DFT results

## Sr₂YFeO₆ (Fm-3m)
vdW-DF2 results
remark: not the ground state
energy of formation: -2.84 eV per atom

## HfMo4Se9Te (P3m1)
optB88-vdW results
energy of formation: -0.51 eV per atom

## InAl₂N₃ (Cmc2₁)
r2SCAN results
energy of formation: -1.16 eV per atom

## InAl₂As₂Sb (P3m1)
SevenNet-0 (machine-learned potential) results
energy of formation: -0.31 eV per atom

## Ti₂NbIr₉ (P-3m1)
MS1 results
remark: doubtful: it includes the strain energy of another functional's geometry
energy of formation: -0.74 eV per atom

## BaSrCl₄ (R-3m)
HSE06 results
energy of formation: -2.73 eV per atom

## Co₂IrSi₃ (P4/mmm)
RPA@r2SCAN results
energy of formation: -0.21 eV per atom

## tetragonal scheelite BiVO4 (I41/a)
MS1 results
energy of formation: -1.97 eV per atom